DFT results

Crystal	Space group	Case	Method	Remark	Result
FePt2Ni	I-4m2	(100) surface, 9.3 Å film	LDA	-	density of electronic states g(E) within roughly 0.2 eV on either side of the Fermi level 1.254 states/eV per atom; degree of spin polarisation around E_F -41.95 %; maximum atom-resolved spin moment 3.061 μ_B
CuAuSn	I4/mmm	-	PBEsol	-	density of electronic states g(E) within roughly 0.2 eV on either side of the Fermi level 0.295 states/eV per atom
Ti2Ta	-	(10-11) film, about 9 Å thick, with Hf for the outermost Ti	r²SCAN	-	density of electronic states g(E) within roughly 0.2 eV on either side of the Fermi level 1.331 states/eV per atom
AlB2-type ScZn2	-	(11-20) surface, 10.7 Å film	PBEsol	-	density of electronic states g(E) within roughly 0.2 eV on either side of the Fermi level 0.971 states/eV per atom
Sc6As2S	C2/m	(110) surface, 7.0 Å film	optPBE-vdW	-	density of electronic states g(E) within roughly 0.2 eV on either side of the Fermi level 1.536 states/eV per atom
BaPdZnAl	R3m	(11-20) surface, 8.7 Å film	PBEsol	doubtful	density of electronic states g(E) within roughly 0.2 eV on either side of the Fermi level 0.784 states/eV per atom
La2AsTe	R-3m	(10-10) surface, 11.4 Å film	PBEsol	-	density of electronic states g(E) within roughly 0.2 eV on either side of the Fermi level 0.537 states/eV per atom
SrZn2Sn2	P21/m	(010) surface, 9.0 Å film	PBEsol+D3(BJ)	-	density of electronic states g(E) within roughly 0.2 eV on either side of the Fermi level 0.327 states/eV per atom
PdNi3GeSi	P3m1	(11-20) surface, 4.0 Å film	r²SCAN+rVV10	-	density of electronic states g(E) within roughly 0.2 eV on either side of the Fermi level 0.950 states/eV per atom
MnCo3B2	Fmm2	(110) surface, 5.4 Å film	HSE06	-	density of electronic states g(E) within roughly 0.2 eV on either side of the Fermi level 0.180 states/eV per atom; degree of spin polarisation around E_F 24.58 %; maximum atom-resolved spin moment 3.902 μ_B
Sc3IrGa5	P-62m	-	r²SCAN+SOC	doubtful	density of electronic states g(E) within roughly 0.2 eV on either side of the Fermi level 0.311 states/eV per atom
K2AgNiBr6	R-3	-	PBEsol	-	density of electronic states g(E) within roughly 0.2 eV on either side of the Fermi level 0.232 states/eV per atom; degree of spin polarisation around E_F 28.89 %; maximum atom-resolved spin moment 0.635 μ_B